Relaxed structures from a DFT study of these cases:
- HfCl4 adsorbed on a full inhibitor layer of 1,3-diisopropylimidazol-2-ylidene (bound by IiPr → IiPr*; 1.3 per nm²) on bare Cu(111)
- the reaction HfCl4 → HfCl3* + Cl* at a full inhibitor layer of 1,3-diisopropylimidazol-2-ylidene (bound by IiPr → IiPr*; 1.3 per nm²) on bare Cu(111)
- HfCl4 adsorbed on a full inhibitor layer of 1,3-diisopropylimidazol-2-ylidene (bound by IiPr → IiPr*; 1.3 per nm²), less one molecule per cell, on bare Cu(111)
- the reaction HfCl4 → HfCl3* + Cl* at a full inhibitor layer of 1,3-diisopropylimidazol-2-ylidene (bound by IiPr → IiPr*; 1.3 per nm²), less one molecule per cell, on bare Cu(111)

They can include metastable forms and reference structures, such as a clean host or a free molecule. Learned potentials proposed many of the starting structures, and made any amorphous part.

A slab (C18Cl4Cu108H32HfN4), relaxed in r2SCAN+rVV10 with the first 54 atoms held:
167
Lattice="13.0813 0 0 -6.5407 11.3288 0 0 0 25" pbc="T T F"
Cu 2.907 0 6
Cu 7.267 0 6
Cu 11.628 0 6
Cu 0.727 1.259 6
Cu 5.087 1.259 6
Cu 9.448 1.259 6
Cu -1.454 2.518 6
Cu 2.907 2.518 6
Cu 7.267 2.518 6
Cu 0.727 3.776 6
Cu 5.087 3.776 6
Cu 9.448 3.776 6
Cu -1.454 5.035 6
Cu 2.907 5.035 6
Cu 7.267 5.035 6
Cu -3.634 6.294 6
Cu 0.727 6.294 6
Cu 5.087 6.294 6
Cu -1.454 7.553 6
Cu 2.907 7.553 6
Cu 7.267 7.553 6
Cu -3.634 8.811 6
Cu 0.727 8.811 6
Cu 5.087 8.811 6
Cu -5.814 10.07 6
Cu -1.453 10.07 6
Cu 2.907 10.07 6
Cu 1.454 0 8.056
Cu 5.814 0 8.056
Cu 10.174 0 8.056
Cu -0.727 1.259 8.056
Cu 3.634 1.259 8.056
Cu 7.994 1.259 8.056
Cu 1.454 2.518 8.056
Cu 5.814 2.518 8.056
Cu 10.174 2.518 8.056
Cu -0.727 3.776 8.056
Cu 3.634 3.776 8.056
Cu 7.994 3.776 8.056
Cu -2.907 5.035 8.056
Cu 1.454 5.035 8.056
Cu 5.814 5.035 8.056
Cu -0.727 6.294 8.056
Cu 3.634 6.294 8.056
Cu 7.994 6.294 8.056
Cu -2.907 7.553 8.056
Cu 1.454 7.553 8.056
Cu 5.814 7.553 8.056
Cu -5.087 8.811 8.056
Cu -0.727 8.811 8.056
Cu 3.634 8.811 8.056
Cu -2.907 10.07 8.056
Cu 1.454 10.07 8.056
Cu 5.814 10.07 8.056
Cu 8.738 0.004 10.141
Cu 2.17 1.25 10.079
Cu 6.538 1.245 10.084
Cu 10.862 1.244 10.132
Cu -0.006 2.516 10.086
Cu 4.346 2.505 10.085
Cu 8.729 2.467 10.145
Cu 2.175 3.767 10.086
Cu 6.539 3.763 10.084
Cu 10.891 3.763 10.08
Cu 0.003 5.026 10.084
Cu 4.357 5.027 10.082
Cu 8.714 5.021 10.079
Cu -2.19 6.299 10.105
Cu 2.171 6.287 10.053
Cu -0.016 7.537 10.113
Cu 4.346 7.535 10.097
Cu -2.19 8.792 10.111
Cu 2.176 8.801 10.092
Cu 6.538 8.765 10.132
Cu -4.361 10.046 10.097
Cu -0.013 10.044 10.111
Cu 4.356 10.05 10.097
Cu -2.179 11.3 10.101
Cu 6.521 11.323 10.075
Cu 6.543 6.31 10.158
Cu 8.683 7.549 10.16
Cu 2.883 0.03 12.094
Cu 0.714 1.262 12.104
Cu 5.073 1.259 12.112
Cu 2.896 2.511 12.133
Cu 7.252 2.498 12.121
Cu 11.63 2.497 12.08
Cu 5.072 3.758 12.097
Cu 9.44 3.752 12.101
Cu -1.442 5.012 12.091
Cu 2.894 5.024 12.112
Cu 7.262 5.001 12.097
Cu 9.422 6.245 12.102
Cu 5.049 6.273 12.139
Cu 0.761 8.774 12.14
Cu 5.063 8.779 12.121
Cu 2.908 10.046 12.136
Cu 7.239 10.065 12.053
Cu 0.725 11.317 12.086
Cu 5.063 11.31 12.11
Cu 0.733 3.777 12.151
Cu 0.743 6.267 12.156
Cu -1.438 7.502 12.18
Cu 2.887 7.518 12.166
Cu -3.679 8.806 12.153
Cu -1.448 10.082 12.168
Cu 7.236 7.513 12.623
Cu 9.43 1.258 12.653
H -5.491 10.068 13.942
H -1.326 2.402 14.15
Cl -2.254 8.79 14.055
H 0.884 11.008 14.113
H 7.697 4.926 14.261
H 5.268 5.496 14.433
H 10.025 4.27 14.461
H -1.363 4.783 14.503
Hf 2.111 6.159 14.506
C 7.391 7.57 14.632
C 9.417 1.289 14.663
H 6.201 1.746 14.692
H 5.224 9.801 14.741
H 12.302 0.152 14.753
H 5.549 3.82 14.906
H 5.203 0.335 15.041
C -2.122 4.196 15.026
C -5.73 10.068 15.021
C 11.425 2.758 15.142
H 1.803 0.624 15.174
C 5.746 4.857 15.18
C 7.232 5.118 15.243
C 5.911 10.504 15.216
C 0.77 11.282 15.175
C 6.11 0.868 15.336
Cl 2.68 4.066 15.418
N 7.508 8.675 15.431
N 8.547 0.666 15.519
N 10.319 1.871 15.516
N 7.468 6.537 15.529
Cl 3.625 7.635 15.546
H -0.169 9.409 15.547
H 0.376 3.123 15.646
H -3.715 10.578 15.613
Cl 0.183 6.61 15.749
C -4.723 10.988 15.688
H 7.895 3.2 15.871
H 1.552 9.416 15.945
H -2.254 4.649 16.011
C 0.635 10.004 15.975
C -0.489 2.648 16.103
H 5.285 5.059 16.149
H -0.232 1.614 16.327
C 7.859 4.207 16.283
H 5.658 10.571 16.279
H 6.002 1.194 16.375
H 8.869 4.502 16.551
H -4.962 11.168 16.739
C 8.905 0.849 16.833
C 10.021 1.608 16.832
C 7.613 6.992 16.819
C 7.64 8.34 16.755
H -0.687 3.179 17.037
H 0.374 10.202 17.019
H 7.249 4.167 17.189
H 7.749 9.077 17.53
H 8.347 0.424 17.647
H 10.62 1.975 17.644
H 7.69 6.332 17.662

A slab (C9Cl4Cu108H16HfN2), relaxed in r2SCAN+rVV10 with the first 54 atoms held:
140
Lattice="13.0813 0 0 -6.5407 11.3288 0 0 0 25" pbc="T T F"
Cu 2.907 0 6
Cu 7.267 0 6
Cu 11.628 0 6
Cu 0.727 1.259 6
Cu 5.087 1.259 6
Cu 9.448 1.259 6
Cu -1.454 2.518 6
Cu 2.907 2.518 6
Cu 7.267 2.518 6
Cu 0.727 3.776 6
Cu 5.087 3.776 6
Cu 9.448 3.776 6
Cu -1.454 5.035 6
Cu 2.907 5.035 6
Cu 7.267 5.035 6
Cu -3.634 6.294 6
Cu 0.727 6.294 6
Cu 5.087 6.294 6
Cu -1.454 7.553 6
Cu 2.907 7.553 6
Cu 7.267 7.553 6
Cu -3.634 8.811 6
Cu 0.727 8.811 6
Cu 5.087 8.811 6
Cu -5.814 10.07 6
Cu -1.453 10.07 6
Cu 2.907 10.07 6
Cu 1.454 0 8.056
Cu 5.814 0 8.056
Cu 10.174 0 8.056
Cu -0.727 1.259 8.056
Cu 3.634 1.259 8.056
Cu 7.994 1.259 8.056
Cu 1.454 2.518 8.056
Cu 5.814 2.518 8.056
Cu 10.174 2.518 8.056
Cu -0.727 3.776 8.056
Cu 3.634 3.776 8.056
Cu 7.994 3.776 8.056
Cu -2.907 5.035 8.056
Cu 1.454 5.035 8.056
Cu 5.814 5.035 8.056
Cu -0.727 6.294 8.056
Cu 3.634 6.294 8.056
Cu 7.994 6.294 8.056
Cu -2.907 7.553 8.056
Cu 1.454 7.553 8.056
Cu 5.814 7.553 8.056
Cu -5.087 8.811 8.056
Cu -0.727 8.811 8.056
Cu 3.634 8.811 8.056
Cu -2.907 10.07 8.056
Cu 1.454 10.07 8.056
Cu 5.814 10.07 8.056
Cu 8.723 0.015 10.136
Cu 2.179 1.255 10.128
Cu 6.532 1.254 10.094
Cu -0.007 2.499 10.091
Cu 4.333 2.495 10.097
Cu 8.723 2.474 10.146
Cu 2.181 3.745 10.104
Cu 6.542 3.758 10.084
Cu 10.897 3.759 10.082
Cu 0.003 5.022 10.085
Cu 4.366 5.042 10.083
Cu 8.712 5.025 10.082
Cu -2.187 6.283 10.085
Cu 2.171 6.278 10.083
Cu 6.517 6.28 10.127
Cu -0.011 7.534 10.088
Cu 4.36 7.523 10.13
Cu 8.711 7.542 10.088
Cu -2.189 8.797 10.094
Cu 2.172 8.799 10.081
Cu 6.533 8.796 10.093
Cu -4.372 10.057 10.092
Cu -0.004 10.06 10.087
Cu 4.355 10.06 10.088
Cu -2.189 11.314 10.097
Cu 6.527 11.316 10.094
Cu 10.859 1.241 10.151
Cu 0.7 1.233 12.12
Cu 5.086 1.233 12.128
Cu -1.447 2.507 12.109
Cu 0.708 3.776 12.117
Cu 5.074 3.757 12.074
Cu 9.444 3.777 12.075
Cu -1.451 5.041 12.1
Cu 2.905 5.023 12.101
Cu 7.275 5.004 12.116
Cu 0.723 6.278 12.135
Cu 9.442 6.292 12.113
Cu -1.46 7.536 12.136
Cu 2.879 7.534 12.119
Cu 7.276 7.552 12.121
Cu -3.635 8.793 12.138
Cu 0.704 8.785 12.102
Cu 5.086 8.807 12.12
Cu -1.462 10.046 12.132
Cu 2.908 10.042 12.078
Cu 7.261 10.055 12.133
Cu -3.638 11.288 12.123
Cu 0.701 11.315 12.105
Cu 5.078 11.309 12.146
Cu 7.242 2.502 12.15
Cu 2.901 2.508 12.255
Cu 5.078 6.27 12.275
Cu 9.439 1.257 12.547
H 10.151 3.686 13.923
H 2.124 10.243 13.939
C 9.385 1.306 14.542
Hf 4.037 4.241 14.545
Cl 2.634 2.185 14.614
Cl 5.426 6.302 14.662
C 10.136 3.686 15.028
C 2.145 10.246 15.044
H -0.861 3.093 15.123
H 8.166 4.58 15.145
H -1.136 4.838 15.115
H 9.512 5.731 15.093
H 2.984 8.272 15.147
H 0.475 8.91 15.127
H 4.197 9.561 15.126
H 0.016 10.621 15.175
N 9.033 0.297 15.394
N 9.65 2.35 15.384
C -1.514 3.886 15.495
C 9.183 4.77 15.495
C 3.215 9.276 15.51
C 0.75 9.89 15.524
Cl 5.731 3.059 15.693
Cl 2.335 5.371 15.728
H -1.449 3.909 16.586
H 9.165 4.849 16.584
H 3.263 9.231 16.601
H 0.702 9.835 16.614
C 9.078 0.704 16.706
C 9.465 1.998 16.7
H 8.829 0.049 17.521
H 9.619 2.689 17.508

A slab (C9Cl4Cu108H16HfN2), relaxed in r2SCAN+rVV10 with the first 54 atoms held:
140
Lattice="13.0813 0 0 -6.5407 11.3288 0 0 0 25" pbc="T T F"
Cu 2.907 0 6
Cu 7.267 0 6
Cu 11.628 0 6
Cu 0.727 1.259 6
Cu 5.087 1.259 6
Cu 9.448 1.259 6
Cu -1.454 2.518 6
Cu 2.907 2.518 6
Cu 7.267 2.518 6
Cu 0.727 3.776 6
Cu 5.087 3.776 6
Cu 9.448 3.776 6
Cu -1.454 5.035 6
Cu 2.907 5.035 6
Cu 7.267 5.035 6
Cu -3.634 6.294 6
Cu 0.727 6.294 6
Cu 5.087 6.294 6
Cu -1.454 7.553 6
Cu 2.907 7.553 6
Cu 7.267 7.553 6
Cu -3.634 8.811 6
Cu 0.727 8.811 6
Cu 5.087 8.811 6
Cu -5.814 10.07 6
Cu -1.453 10.07 6
Cu 2.907 10.07 6
Cu 1.454 0 8.056
Cu 5.814 0 8.056
Cu 10.174 0 8.056
Cu -0.727 1.259 8.056
Cu 3.634 1.259 8.056
Cu 7.994 1.259 8.056
Cu 1.454 2.518 8.056
Cu 5.814 2.518 8.056
Cu 10.174 2.518 8.056
Cu -0.727 3.776 8.056
Cu 3.634 3.776 8.056
Cu 7.994 3.776 8.056
Cu -2.907 5.035 8.056
Cu 1.454 5.035 8.056
Cu 5.814 5.035 8.056
Cu -0.727 6.294 8.056
Cu 3.634 6.294 8.056
Cu 7.994 6.294 8.056
Cu -2.907 7.553 8.056
Cu 1.454 7.553 8.056
Cu 5.814 7.553 8.056
Cu -5.087 8.811 8.056
Cu -0.727 8.811 8.056
Cu 3.634 8.811 8.056
Cu -2.907 10.07 8.056
Cu 1.454 10.07 8.056
Cu 5.814 10.07 8.056
Cu 8.727 0.013 10.136
Cu 2.18 1.256 10.129
Cu 6.534 1.259 10.097
Cu -0.007 2.502 10.089
Cu 4.335 2.495 10.086
Cu 2.187 3.746 10.118
Cu 6.548 3.76 10.078
Cu 10.894 3.761 10.083
Cu 0.003 5.021 10.086
Cu 4.36 5.047 10.083
Cu 8.712 5.024 10.089
Cu -2.187 6.285 10.085
Cu 2.171 6.279 10.093
Cu 6.52 6.279 10.127
Cu -0.012 7.534 10.086
Cu 4.361 7.526 10.13
Cu 8.712 7.541 10.091
Cu -2.19 8.796 10.093
Cu 2.174 8.802 10.082
Cu 6.533 8.797 10.096
Cu -4.372 10.058 10.094
Cu -0.005 10.059 10.082
Cu 4.356 10.062 10.09
Cu -2.189 11.317 10.099
Cu 6.526 11.318 10.095
Cu 10.859 1.242 10.151
Cu 8.723 2.474 10.158
Cu 5.08 3.764 12.044
Cu 0.7 1.239 12.121
Cu 5.089 1.236 12.126
Cu 11.632 2.507 12.101
Cu 0.71 3.771 12.12
Cu 9.444 3.779 12.094
Cu -1.451 5.043 12.097
Cu 2.905 5.023 12.13
Cu 7.278 5.003 12.128
Cu 0.718 6.279 12.133
Cu 9.444 6.29 12.119
Cu -1.461 7.538 12.138
Cu 2.88 7.54 12.126
Cu 7.278 7.557 12.123
Cu -3.636 8.794 12.139
Cu 0.706 8.782 12.095
Cu 5.083 8.811 12.124
Cu -1.465 10.044 12.125
Cu 2.912 10.042 12.093
Cu 7.259 10.059 12.135
Cu -3.643 11.288 12.126
Cu 0.701 11.314 12.092
Cu 7.236 2.51 12.171
Cu 5.074 11.311 12.15
Cu 2.903 2.506 12.26
Cu 5.078 6.277 12.264
Cu 9.427 1.252 12.551
H 10.54 3.489 13.937
H 1.599 10.429 13.931
C 9.343 1.293 14.546
Hf 4.365 4.138 14.534
Cl 3.064 2.021 14.628
Cl 5.597 6.3 14.632
C 10.528 3.485 15.041
C 1.596 10.439 15.036
H -0.581 4.332 15.146
H -2.846 5.606 15.119
H 1.941 8.322 15.142
H -0.351 9.547 15.111
H -0.382 11.319 15.149
H -0.592 2.565 15.156
H 8.725 4.681 15.16
H 3.425 9.281 15.158
N 8.8 0.367 15.393
N 9.827 2.249 15.396
C -1.112 3.454 15.522
C 9.758 4.706 15.514
C 2.395 9.241 15.52
C 0.151 10.434 15.505
Cl 2.536 5.22 15.57
Cl 6.115 3.1 15.74
H -1.054 3.469 16.613
H 9.751 4.777 16.604
H 2.409 9.184 16.611
H 0.085 10.404 16.595
C 8.945 0.738 16.708
C 9.592 1.923 16.71
H 8.574 0.139 17.519
H 9.895 2.558 17.523

A slab (C9Cl4Cu108H16HfN2), relaxed in r2SCAN+rVV10 with the first 54 atoms held:
140
Lattice="13.0813 0 0 -6.5407 11.3288 0 0 0 25" pbc="T T F"
Cu 2.907 0 6
Cu 7.267 0 6
Cu 11.628 0 6
Cu 0.727 1.259 6
Cu 5.087 1.259 6
Cu 9.448 1.259 6
Cu -1.454 2.518 6
Cu 2.907 2.518 6
Cu 7.267 2.518 6
Cu 0.727 3.776 6
Cu 5.087 3.776 6
Cu 9.448 3.776 6
Cu -1.454 5.035 6
Cu 2.907 5.035 6
Cu 7.267 5.035 6
Cu -3.634 6.294 6
Cu 0.727 6.294 6
Cu 5.087 6.294 6
Cu -1.454 7.553 6
Cu 2.907 7.553 6
Cu 7.267 7.553 6
Cu -3.634 8.811 6
Cu 0.727 8.811 6
Cu 5.087 8.811 6
Cu -5.814 10.07 6
Cu -1.453 10.07 6
Cu 2.907 10.07 6
Cu 1.454 0 8.056
Cu 5.814 0 8.056
Cu 10.174 0 8.056
Cu -0.727 1.259 8.056
Cu 3.634 1.259 8.056
Cu 7.994 1.259 8.056
Cu 1.454 2.518 8.056
Cu 5.814 2.518 8.056
Cu 10.174 2.518 8.056
Cu -0.727 3.776 8.056
Cu 3.634 3.776 8.056
Cu 7.994 3.776 8.056
Cu -2.907 5.035 8.056
Cu 1.454 5.035 8.056
Cu 5.814 5.035 8.056
Cu -0.727 6.294 8.056
Cu 3.634 6.294 8.056
Cu 7.994 6.294 8.056
Cu -2.907 7.553 8.056
Cu 1.454 7.553 8.056
Cu 5.814 7.553 8.056
Cu -5.087 8.811 8.056
Cu -0.727 8.811 8.056
Cu 3.634 8.811 8.056
Cu -2.907 10.07 8.056
Cu 1.454 10.07 8.056
Cu 5.814 10.07 8.056
Cu 8.733 0.019 10.143
Cu 2.18 1.243 10.085
Cu 6.537 1.248 10.082
Cu 10.864 1.251 10.127
Cu -0.011 2.507 10.081
Cu 4.348 2.508 10.083
Cu 2.173 3.761 10.09
Cu 6.533 3.765 10.088
Cu 10.886 3.778 10.103
Cu -0.011 5.027 10.103
Cu 4.361 5.04 10.123
Cu 8.713 5.014 10.08
Cu -2.177 6.281 10.05
Cu 2.171 6.281 10.098
Cu 6.531 6.289 10.119
Cu -0.007 7.539 10.092
Cu 4.359 7.539 10.119
Cu 8.696 7.546 10.112
Cu -2.191 8.792 10.091
Cu 2.173 8.808 10.097
Cu 6.53 8.791 10.121
Cu -4.361 10.047 10.109
Cu 4.353 10.041 10.121
Cu -0.005 10.055 10.088
Cu -2.187 11.307 10.089
Cu 6.528 11.318 10.081
Cu 8.736 2.484 10.161
Cu 5.054 1.235 12.095
Cu 0.735 1.251 12.095
Cu -1.453 2.53 12.083
Cu 2.892 2.499 12.137
Cu 7.244 2.503 12.1
Cu 5.07 3.739 12.124
Cu 0.717 3.763 12.125
Cu 2.873 5.006 12.134
Cu 7.282 4.987 12.111
Cu -3.616 6.267 12.076
Cu 0.707 6.275 12.148
Cu -1.463 7.526 12.13
Cu 2.851 7.538 12.117
Cu 0.703 8.798 12.132
Cu -1.466 10.04 12.133
Cu -5.802 10.089 12.107
Cu 2.878 10.06 12.144
Cu -3.634 11.318 12.135
Cu 0.7 11.303 12.089
Cu 5.078 11.319 12.093
Cu 9.452 3.774 12.174
Cu -1.468 5.044 12.169
Cu 5.046 6.226 12.191
Cu 7.323 7.528 12.2
Cu -3.615 8.785 12.198
Cu 5.054 8.838 12.188
Cu 9.438 1.254 12.553
H 6.97 1.016 13.942
H 11.946 1.554 13.937
Cl 5.781 7.528 14.021
C 9.453 1.309 14.549
Hf -2.768 6.866 14.495
C 6.978 1.031 15.046
C 11.936 1.531 15.042
H 0.616 0.308 15.115
H 5.1 2.059 15.114
H 0.501 2.896 15.145
H 6.499 3.143 15.113
H 5.654 10.706 15.085
H -1.079 3.687 15.225
H 0.595 10.203 15.19
H -1.059 10.826 15.166
Cl -3.816 8.805 15.276
N 8.384 1.241 15.4
N 10.517 1.459 15.396
C 12.67 0.276 15.485
C 6.114 2.195 15.498
C -0.511 2.814 15.549
Cl 9.213 5.048 15.486
Cl -0.671 6.855 15.518
C -0.051 11.01 15.545
H 12.703 0.2 16.575
H 6.059 2.255 16.588
H -0.441 2.827 16.639
H -0.089 10.977 16.636
C 8.773 1.352 16.713
C 10.116 1.489 16.71
H 8.072 1.326 17.527
H 10.811 1.608 17.522

A slab (C9Cl4Cu108H16HfN2), relaxed in r2SCAN+rVV10 with the first 54 atoms held:
140
Lattice="13.0813 0 0 -6.5407 11.3288 0 0 0 25" pbc="T T F"
Cu 2.907 0 6
Cu 7.267 0 6
Cu 11.628 0 6
Cu 0.727 1.259 6
Cu 5.087 1.259 6
Cu 9.448 1.259 6
Cu -1.454 2.518 6
Cu 2.907 2.518 6
Cu 7.267 2.518 6
Cu 0.727 3.776 6
Cu 5.087 3.776 6
Cu 9.448 3.776 6
Cu -1.454 5.035 6
Cu 2.907 5.035 6
Cu 7.267 5.035 6
Cu -3.634 6.294 6
Cu 0.727 6.294 6
Cu 5.087 6.294 6
Cu -1.454 7.553 6
Cu 2.907 7.553 6
Cu 7.267 7.553 6
Cu -3.634 8.811 6
Cu 0.727 8.811 6
Cu 5.087 8.811 6
Cu -5.814 10.07 6
Cu -1.453 10.07 6
Cu 2.907 10.07 6
Cu 1.454 0 8.056
Cu 5.814 0 8.056
Cu 10.174 0 8.056
Cu -0.727 1.259 8.056
Cu 3.634 1.259 8.056
Cu 7.994 1.259 8.056
Cu 1.454 2.518 8.056
Cu 5.814 2.518 8.056
Cu 10.174 2.518 8.056
Cu -0.727 3.776 8.056
Cu 3.634 3.776 8.056
Cu 7.994 3.776 8.056
Cu -2.907 5.035 8.056
Cu 1.454 5.035 8.056
Cu 5.814 5.035 8.056
Cu -0.727 6.294 8.056
Cu 3.634 6.294 8.056
Cu 7.994 6.294 8.056
Cu -2.907 7.553 8.056
Cu 1.454 7.553 8.056
Cu 5.814 7.553 8.056
Cu -5.087 8.811 8.056
Cu -0.727 8.811 8.056
Cu 3.634 8.811 8.056
Cu -2.907 10.07 8.056
Cu 1.454 10.07 8.056
Cu 5.814 10.07 8.056
Cu 2.184 1.243 10.086
Cu 10.865 1.245 10.129
Cu 6.537 1.253 10.079
Cu -0.01 2.502 10.084
Cu 4.351 2.512 10.088
Cu 2.172 3.762 10.091
Cu 6.538 3.768 10.098
Cu 10.88 3.769 10.099
Cu -0.011 5.017 10.096
Cu 4.351 5.025 10.095
Cu 8.706 5.006 10.074
Cu -2.177 6.281 10.067
Cu 2.181 6.298 10.125
Cu 6.54 6.283 10.103
Cu -0.015 7.532 10.105
Cu 4.349 7.545 10.124
Cu 8.708 7.549 10.06
Cu -2.189 8.786 10.103
Cu 2.179 8.804 10.119
Cu 6.519 8.792 10.134
Cu -4.359 10.049 10.099
Cu 4.344 10.047 10.115
Cu -0.006 10.056 10.083
Cu -2.184 11.31 10.089
Cu 6.534 11.314 10.082
Cu 8.734 2.477 10.168
Cu 2.201 11.326 10.174
Cu 9.437 6.275 12.039
Cu 0.743 1.246 12.095
Cu 5.052 1.246 12.099
Cu -1.457 2.53 12.086
Cu 2.895 2.498 12.137
Cu 7.237 2.519 12.109
Cu 0.718 3.761 12.128
Cu 5.074 3.755 12.134
Cu -1.477 5.03 12.149
Cu 2.894 4.994 12.136
Cu 5.098 6.241 12.12
Cu 0.699 6.261 12.131
Cu 0.667 8.793 12.102
Cu -1.489 10.046 12.13
Cu -5.798 10.063 12.124
Cu -3.638 11.308 12.135
Cu 0.679 11.314 12.078
Cu 5.105 11.326 12.079
Cu 9.439 3.789 12.176
Cu 7.27 5.022 12.161
Cu -1.491 7.521 12.194
Cu 2.865 7.487 12.197
Cu 7.291 7.516 12.167
Cu -3.639 8.772 12.17
Cu 5.135 8.788 12.194
Cu 2.872 10.085 12.195
Cu 9.435 1.273 12.537
H 6.992 0.777 13.931
H 11.934 1.618 13.933
Cl 3.629 8.781 14.046
C 9.461 1.197 14.536
Hf -3.455 6.763 14.51
C 7.011 0.737 15.035
C 11.927 1.567 15.036
H 5.807 10.77 15.039
H 0.698 0.48 15.064
H 0.724 9.915 15.092
H -0.957 10.465 15.088
H 5.092 1.684 15.161
H 6.448 2.821 15.196
H 0.377 3.054 15.19
H -1.26 3.718 15.264
C 12.762 0.366 15.447
N 8.408 0.995 15.387
N 10.519 1.365 15.386
Cl -1.31 7.117 15.361
Cl -4.813 8.437 15.403
C 6.104 1.844 15.542
Cl 8.919 4.767 15.507
C 0.042 10.677 15.477
C -0.63 2.885 15.578
H 12.818 0.271 16.535
H 6.058 1.854 16.634
H 0.004 10.596 16.566
C 8.802 1.044 16.702
C 10.132 1.276 16.702
H -0.576 2.877 16.669
H 8.112 0.911 17.515
H 10.826 1.384 17.515
